Calculated properties

DFT (r2SCAN) run on a-InGaZnO4 model prepared by cooling at 3 K/ps, O atom (bonded to 2 In and 2 Ga; 2.79 Å from the defect) at interstitial H (charge -1; as H on metal; nearest metals In at 1.8 Å, Ga at 1.9 Å, Ga at 2.5 Å, Ga at 2.8 Å and In at 3.8 Å) (remark: such values missed their lab check; a learned potential made the glass; usually not the lowest form at this charge; includes a lasting rearrangement of the glass) finished: C_Q (e²qQ/h) of ¹⁷O = -3.81 MHz, EFG tensor asymmetry = 0.38